Calculated properties

TiCuAl2 (P4mm, no. 99) by DFT (PBEsol) → bulk modulus 117 GPa
Cs2InBiIBr5 (P1, no. 1) by DFT (r2SCAN) (remark: doubtful) → bulk modulus 15 GPa
Cd2HgZnTe4 (Cm, no. 8) by Stillinger-Weber (force field) → bulk modulus 45 GPa
LiZn2ScSe4 (I-42m, no. 121) by MACE-MPA-0 (machine-learned potential) → bulk modulus 41 GPa
Pb3CdSe3Te (R3m, no. 160) by MACE-MPA-0 (machine-learned potential) → bulk modulus 45 GPa
Pt7Ga (Fm-3m, no. 225) by PET-OMat-S (machine-learned potential) → bulk modulus 225 GPa
CaZn4O5 (I4/mmm, no. 139) by DFT (PBEsol) → bulk modulus 155 GPa
Ti3Mo2Co (P4/mmm, no. 123) by DFT (PBEsol) → bulk modulus 186 GPa